Calculated properties

Hf₂₉RuN₄₀ (C2/m)
functional: r²SCAN
remark: the magnetic order is undecided
maximum on-site magnetic moment: 1.09 μ_B
saturation magnetization: 0.03 T
lowest energy among non-FM spin configurations, referenced to FM: 0.0 meV per magnetic atom

Co6O7 (C2/m)
functional: r2SCAN+U+rVV10
maximum on-site magnetic moment: 2.67 μ_B
saturation magnetization: 0.00 T

chromium(III) tantalate (CrTaO₄) (I4₁md)
functional: r2SCAN+U
maximum on-site magnetic moment: 2.44 μ_B
saturation magnetization: 0.00 T
lowest energy among non-FM spin configurations, referenced to FM: -1 meV per magnetic atom

TcSi₁₅N₃₁F (R3)
functional: r²SCAN
remark: the magnetic order is undecided
maximum on-site magnetic moment: 1.69 μ_B
saturation magnetization: 0.10 T
lowest energy among non-FM spin configurations, referenced to FM: 0.0 meV per magnetic atom